First-principles data

Calculations on ZrO_x-inserted amorphous SiO$_2$/HfO$_2$ with DFT-r2SCAN (remark: a learned potential made the glass) yield a ΔV$_T$ of -0.075 V, an increase in total thickness (Δd) of 2.63 Å and an excess energy per cation over the crystalline oxide of 0.368 eV. With DFT-r2SCAN, we obtain for amorphous SiO2/HfO2 with an oxide layer of 75% Ce and 25% Lu (remark: a learned potential made the glass) a ΔV$_T$ of -0.427 V, an increase in total thickness (Δd) of 2.87 Å and an excess energy per cation over the crystalline oxide of 0.456 eV. Calculations on amorphous SiO2/HfO2 with an oxide layer of 75% Sr and 25% Sc with DFT-r2SCAN (remark: a learned potential made the glass) yield a ΔV$_T$ of -0.955 V, an increase in total thickness (Δd) of 2.40 Å and an excess energy per cation over the crystalline oxide of -0.837 eV. Calculations on amorphous SiO2/HfO2 with an oxide layer of 75% Mg and 25% In with DFT-r2SCAN (remark: a learned potential made the glass) yield a ΔV$_T$ of -0.371 V, an increase in total thickness (Δd) of 1.69 Å and an excess energy per cation over the crystalline oxide of 0.147 eV. Calculations on amorphous SiO2/HfO2 with an oxide layer of 50% Dy and 50% Sr with DFT-r2SCAN (remark: a learned potential made the glass) yield a ΔV$_T$ of -0.905 V, an increase in total thickness (Δd) of 2.52 Å and an excess energy per cation over the crystalline oxide of -0.606 eV. With DFT-r2SCAN, we obtain for amorphous SiO2/HfO2 with an oxide layer of 50% Ga and 50% Ra (remark: a learned potential made the glass) a ΔV$_T$ of -0.599 V, an increase in total thickness (Δd) of 2.90 Å and an excess energy per cation over the crystalline oxide of -0.737 eV. With DFT-r2SCAN, we obtain for (Ba,Mo)O$_x$-inserted amorphous SiO$_2$/HfO$_2$ (inserted cations: 75% Ba, 25% Mo) (remark: a learned potential made the glass) a ΔV$_T$ of -1.13 V, an increase in total thickness (Δd) of 3.43 Å and an excess energy per cation over the crystalline oxide of -1.42 eV. Calculations on (Ba,La)O$_x$-inserted amorphous SiO$_2$/HfO$_2$ (inserted cations: 75% Ba, 25% La) with DFT-r2SCAN (remark: a learned potential made the glass) yield a ΔV$_T$ of -1.27 V, an increase in total thickness (Δd) of 3.08 Å and an excess energy per cation over the crystalline oxide of -1.21 eV. Calculations on (Gd,La)O$_x$-inserted amorphous SiO$_2$/HfO$_2$ (inserted cations: 75% Gd, 25% La) with DFT-r2SCAN (remark: a learned potential made the glass) yield a ΔV$_T$ of -0.603 V, an increase in total thickness (Δd) of 2.72 Å and an excess energy per cation over the crystalline oxide of -0.245 eV. Calculations on (Y,Yb)O$_x$-inserted amorphous SiO$_2$/HfO$_2$ (inserted cations: 75% Y, 25% Yb) with DFT-r2SCAN (remark: a learned potential made the glass) yield a ΔV$_T$ of -0.327 V, an increase in total thickness (Δd) of 2.52 Å and an excess energy per cation over the crystalline oxide of -0.039 eV. Calculations on (Ba,Be)O$_x$-inserted amorphous SiO$_2$/HfO$_2$ (inserted cations: 75% Ba, 25% Be) with DFT-r2SCAN (remark: a learned potential made the glass) yield a ΔV$_T$ of -1.16 V, an increase in total thickness (Δd) of 2.60 Å and an excess energy per cation over the crystalline oxide of -1.17 eV. With DFT-r2SCAN, we obtain for (Lu,Y)O$_x$-inserted amorphous SiO$_2$/HfO$_2$ (inserted cations: 75% Lu, 25% Y) (remark: a learned potential made the glass) a ΔV$_T$ of -0.186 V, an increase in total thickness (Δd) of 2.49 Å and an excess energy per cation over the crystalline oxide of 0.111 eV. Calculations on (Al,Sm)O$_x$-inserted amorphous SiO$_2$/HfO$_2$ (inserted cations: 50% Al, 50% Sm) with DFT-r2SCAN (remark: a learned potential made the glass) yield a ΔV$_T$ of -0.358 V, an increase in total thickness (Δd) of 2.37 Å and an excess energy per cation over the crystalline oxide of 0.106 eV. With DFT-r2SCAN, we obtain for amorphous SiO2/HfO2 with an oxide layer of 75% Sc and 25% Ce (remark: a learned potential made the glass) a ΔV$_T$ of -0.297 V, an increase in total thickness (Δd) of 2.33 Å and an excess energy per cation over the crystalline oxide of 0.305 eV. With DFT-r2SCAN, we obtain for (Pr,Be)O$_x$-inserted amorphous SiO$_2$/HfO$_2$ (inserted cations: 75% Pr, 25% Be) (remark: a learned potential made the glass) a ΔV$_T$ of -0.541 V, an increase in total thickness (Δd) of 2.34 Å and an excess energy per cation over the crystalline oxide of -0.292 eV. With DFT-r2SCAN, we obtain for (Sc,Y)O$_x$-inserted amorphous SiO$_2$/HfO$_2$ (inserted cations: 75% Sc, 25% Y) (remark: a learned potential made the glass) a ΔV$_T$ of -0.136 V, an increase in total thickness (Δd) of 2.21 Å and an excess energy per cation over the crystalline oxide of 0.161 eV.